Calculated properties

Ag₅CuIn₂ (Pm); PET-MAD-S 1.6 (machine-learned potential); volume: 17.6 Å³/atom
Al₂CGeMg (P3m1), at 3 GPa; GGA-PBEsol; volume: 14.9 Å³/atom
S₄TaW (P6̄m2), at 1.5 GPa; rev-vdW-DF2; volume: 18.1 Å³/atom
In₂O₃ (Pbcn), +4.5% shear strain between [010] and [100]; GGA-PBE; mean distance to the nearest neighbour: 2.165 Å; shortest distance from In to its first shell of neighbours: 2.154 Å; longest distance from In to its first shell of neighbours: 2.365 Å
ordered RuGe₀.₇₅Si₀.₂₅ (R3); HSE06@PBE (remark: doubtful: the step to a band edge, which was taken from another method's bands, may not hold here); calculated smallest direct gap: 0.355 eV
ordered GaSe₀.₅S₀.₅ (Cm); PBE+D3(BJ); energy of formation: -0.64 eV/atom
scheelite-type GeO₄Th, -0.75% biaxial strain in the (001) plane; GGA-PBEsol; energy relative to the unstrained cell: 1.363 meV/atom; mean in-plane stress, positive in tension: -2.332 GPa
CoO₅Rb₄Y (Cmcm); PBE+U; lattice constant a: 11.27 Å; lattice constant b: 7.090 Å; lattice constant c: 11.19 Å
MnP-type NiSi, +1.6% biaxial strain in the (001) plane, other dimensions held; PET-OMat-S (machine-learned potential); energy relative to the unstrained cell: 7.121 meV/atom; mean in-plane stress, positive in tension: 5.554 GPa
ordered Ga₀.₅Al₀.₅Sb (R3m), +1.5% biaxial strain in the (0001) plane; PBE+D3; energy relative to the unstrained cell: 4.545 meV/atom; mean in-plane stress, positive in tension: 1.598 GPa
CGePbSn (Pmm2); PET-OMat-S (machine-learned potential); volume: 24.5 Å³/atom
rock-salt KCl (Fm-3m); DFT-LDA; calculated band gap: 4.62 eV; vs measured: band gap = 8.5 eV (rock-salt, approximate)